We ran r2SCAN+SOC on tetragonal HfTe (space group I4<sub>1</sub>md) (+6.75% [110]/[001] shear strain) and found that its calculated band gap is 0.00 eV.